Computed values

SeO2Cl2 in P21/c by r2SCAN+D4 => theoretical density 2.87 g/cc, energy relative to the most stable decomposition products 125 meV atom⁻¹